When AlGaTeO6 in #113 is calculated with r2SCAN, the elastic constant C13 is 145.0 GPa, the elastic constant C33 is 486.9 GPa and the elastic constant C44 is 133.9 GPa.
We ran PBE on AuCuSn2 in P-3m1 and found that its elastic constant C13 is 51.98 GPa, its elastic constant C33 is 141.4 GPa and its elastic constant C44 is 35.07 GPa.
When TaNbC2 in P-6m2 is calculated with PBEsol, the elastic constant C13 is 147.0 GPa, the elastic constant C33 is 745.5 GPa, the elastic constant C44 is 67.18 GPa, the Poisson's ratio (Voigt–Reuss–Hill average) is 0.316, the polycrystalline P-wave velocity is 6.540 km s⁻¹ and the vt (polycrystal) is 3.393 km s⁻¹.
We ran PBE+D3(BJ) on ordered ZrSnS3.5Se0.5 in #156 and found that its elastic constant C13 is 11.98 GPa, its elastic constant C33 is 38.37 GPa, its elastic constant C44 is 9.18 GPa and its Poisson's ratio (Voigt–Reuss–Hill average) is 0.248.
When the Ta-Ru-Co compound Ta2RuCo in #123 is calculated with PBEsol (remark: not the ground state), the elastic constant C13 is 205.2 GPa, the elastic constant C33 is 240.5 GPa, the elastic constant C44 is 59.41 GPa and the largest local magnetic moment (spin contribution) is 1.044 μ_B.
When BiSbI6 in #149 is calculated with LDA, the elastic constant C13 is 10.84 GPa, the elastic constant C33 is 27.15 GPa and the elastic constant C44 is 8.14 GPa.
When InGaS2 in R3m is calculated with PBE+D3(BJ), the elastic constant C13 is 11.75 GPa, the elastic constant C33 is 37.59 GPa, the elastic constant C44 is 12.14 GPa and the Poisson's ratio (Voigt–Reuss–Hill average) is 0.240.
When LiGaS2 in R3m is calculated with PBE+D3(BJ), the elastic constant C13 is 24.83 GPa, the elastic constant C33 is 70.81 GPa and the elastic constant C44 is 13.15 GPa.
When MgCdZnO3 in P-3m1 is calculated with PBE, the elastic constant C13 is 93.88 GPa, the elastic constant C33 is 266.6 GPa, the elastic constant C44 is 55.61 GPa and the Poisson's ratio (Voigt–Reuss–Hill average) is 0.322.
When TaNbRu2 in P4/mmm is calculated with PBEsol, the elastic constant C13 is 191.0 GPa, the elastic constant C33 is 353.9 GPa, the elastic constant C44 is 82.18 GPa, the Poisson's ratio (Voigt–Reuss–Hill average) is 0.339, the polycrystalline P-wave velocity is 5.474 km s⁻¹ and the vt (polycrystal) is 2.702 km s⁻¹.
When ordered LiAgCl1.5Br0.5 in #160 is calculated with PBEsol, the elastic constant C13 is 34.44 GPa, the elastic constant C33 is 60.34 GPa, the elastic constant C44 is 11.07 GPa, the Poisson's ratio (Voigt–Reuss–Hill average) is 0.373, the polycrystalline P-wave velocity is 3.521 km s⁻¹ and the vt (polycrystal) is 1.585 km s⁻¹.
We ran PBEsol on MgCdZn3S5 in R3m and found that its elastic constant C13 is 45.69 GPa, its elastic constant C33 is 128.2 GPa and its elastic constant C44 is 20.72 GPa.